{"compound": "Ba2UO2(PO4)2", "space_group": "P-1", "system": "for T = 300 K", "method": "r²SCAN", "upper cut-off frequency enclosing 50% of the integrated spectral thermal conductivity κ(ω) [cm-1]": 33, "upper cut-off frequency enclosing 90% of the integrated spectral thermal conductivity κ(ω) [cm-1]": 110}